{"compound": "gas-phase dissociative ionization e⁻ + HNEtMe → C2H5⁺ + NHMe + 2 e⁻", "system": "parent molecule: ethylmethylamine", "method": "CCSD(T)//ωB97X-D3(BJ)", "0 K thermochemical limit for the reaction [eV]": 11.55}